Simulation summary

compound  system  functional  remark  result
the transition state for diffusion of N into the Si-terminated C49-TiSi2(021) surface  axes a < c < b, the most weakly bound atom of an adsorbed layer of 9.8 N atoms/nm² (8 per cell), with the others left on the surface, between its most stable site on the surface and that up to 2.37 Å deep  rev-vdW-DF2  the real surface would probably be partly covered by its own adatoms; the layer reconstructs the surface, and other reconstructions may be lower; the highest saddle may be that of a move along the surface  largest atomic displacement in the host lattice caused by all the cell's nitrogen atoms together 0.92 Å; energy cost of the host-lattice distortion caused by all N atoms in the cell together 4.02 eV
subsurface phosphorus occupying an interstitial position in Al-terminated Al3Ti(110)  areal phosphorus concentration 1.4 nm⁻², lowest-energy configuration with the atom in the first 2.15 Å below the surface  rev-vdW-DF2  a host atom moved far off its site; metastable, as a structure with a displaced host atom lies over 1 eV lower  maximal displacement magnitude among host atoms 1.37 Å; energy cost of distorting the host lattice 2.83 eV
subsurface interstitial N under the stepped Ir(211) surface  the most weakly bound atom of an adsorbed layer of 5.5 N atoms/nm² (4 per cell), with the others left on the surface, most stable site up to 2.15 Å deep  rev-vdW-DF2  -  largest atomic displacement in the host lattice caused by all the cell's nitrogen atoms together 0.86 Å; energy cost of the host-lattice distortion caused by all N atoms in the cell together 2.83 eV
H absorbed interstitially just under the (100) surface of W  most stable subsurface site at depths of 2.15 to 4.3 Å, 1.2 H per nm²  rev-vdW-DF2  -  maximal displacement magnitude among host atoms 0.09 Å; energy cost of distorting the host lattice 0.21 eV
transition state for diffusion of Cl into the Al-terminated θ-CuAl2(001) surface  between the most stable absorbed states of Cl at depths ≤ 2.15 Å and 2.15–5 Å, at 1.4 atoms/nm²  rev-vdW-DF2  -  maximal displacement magnitude among host atoms 1.03 Å; energy cost of distorting the host lattice 1.97 eV
atomic hydrogen adsorbed on the scandium-terminated (010) surface of ScSi  axes c < a < b, the most weakly bound atom of an adsorbed layer of 10.3 H atoms/nm² (6 per cell), with the others left on the surface, most stable site  rev-vdW-DF2  -  largest atomic displacement in the host lattice caused by all the cell's hydrogen atoms together 0.21 Å; energy cost of the host-lattice distortion caused by all H atoms in the cell together 0.78 eV
atomic hydrogen adsorbed on the silicon-terminated (021) surface of ZrSi2  axes c < a < b, the most weakly bound atom of an adsorbed layer of 9.8 H atoms/nm² (6 per cell), with the others left on the surface, most stable site  rev-vdW-DF2  -  largest atomic displacement in the host lattice caused by all the cell's hydrogen atoms together 0.31 Å; energy cost of the host-lattice distortion caused by all H atoms in the cell together 0.70 eV
transition-state structure for B diffusing into Ti5Si3(0001) (Si/Ti termination)  2.1 B atoms per nm², between the lowest-energy surface and subsurface (depth ≤ 2.15 Å) sites  rev-vdW-DF2  -  maximal displacement magnitude among host atoms 0.58 Å; energy cost of distorting the host lattice 0.88 eV
O absorbed interstitially beneath the N-terminated (10-11) surface of ε-phase TaN  areal oxygen concentration 1.2 nm⁻², lowest-energy configuration with the atom in the first 2.15 Å below the surface  rev-vdW-DF2  metastable, as a structure with a displaced host atom lies lower  maximal displacement magnitude among host atoms 0.25 Å; energy cost of distorting the host lattice 0.84 eV
atomic S on the TiN(100) surface  1.4 S/nm², most stable site  rev-vdW-DF2  -  maximal displacement magnitude among host atoms 0.57 Å; energy cost of distorting the host lattice 1.55 eV
subsurface interstitial F under the Si-terminated Mo3Si(110) surface  the most weakly bound atom of an adsorbed layer of 4.4 F atoms/nm² (3 per cell), with the others left on the surface, most stable site 2.15 to 4.3 Å deep  rev-vdW-DF2  -  largest atomic displacement in the host lattice caused by all the cell's fluorine atoms together 0.58 Å; energy cost of the host-lattice distortion caused by all F atoms in the cell together 2.29 eV
interstitial H impurity in the subsurface of Rh(211) (stepped)  most stable subsurface site at depths of 2.15 to 4.3 Å, 1.4 H per nm²  rev-vdW-DF2  -  maximal displacement magnitude among host atoms 0.05 Å; energy cost of distorting the host lattice 0.09 eV
inward-diffusion transition state of B at the ferromagnetic Ni(111) surface  2.1 B atoms per nm², between the lowest-energy surface and subsurface (depth ≤ 2.15 Å) sites  rev-vdW-DF2  -  maximal displacement magnitude among host atoms 1.08 Å; energy cost of distorting the host lattice 1.76 eV
transition-state structure for O diffusing into NiSi(010) (Ni/Si termination)  b < a < c, 1.7×10¹⁴ O atoms/cm², connecting the best site in the top 2.15 Å with the best site 2.15 to 4.3 Å down  rev-vdW-DF2  the saddle leads to a state with a displaced host atom  maximal displacement magnitude among host atoms 1.60 Å; energy cost of distorting the host lattice 2.43 eV
saddle point for N diffusing into stepped Ru(10-15)  1.0 N atoms per nm², between the lowest-energy surface and subsurface (depth ≤ 2.15 Å) sites  rev-vdW-DF2  -  maximal displacement magnitude among host atoms 0.84 Å; energy cost of distorting the host lattice 1.64 eV
subsurface interstitial N under the Cu(100) surface  the most weakly bound atom of an adsorbed layer of 5.1 N atoms/nm² (3 per cell), with the others left on the surface, most stable site up to 2.15 Å deep  rev-vdW-DF2  -  largest atomic displacement in the host lattice caused by all the cell's nitrogen atoms together 1.19 Å; energy cost of the host-lattice distortion caused by all N atoms in the cell together 1.60 eV
atomic fluorine adsorbed on the silicon-terminated (011) surface of PtSi  axes b < a < c, the most weakly bound atom of an adsorbed layer of 5.1 F atoms/nm² (4 per cell), with the others left on the surface, most stable site  rev-vdW-DF2  -  largest atomic displacement in the host lattice caused by all the cell's fluorine atoms together 0.07 Å; energy cost of the host-lattice distortion caused by all F atoms in the cell together 0.13 eV